Calculated properties

| crystal | space group | case | functional | DOS within ~0.4 eV of E_F [states/eV per atom] |
|---|---|---|---|---|
| Pd8AuSn6 | R-3 | neutral Pd interstitial, 30-atom cell | HSE | 0.307 |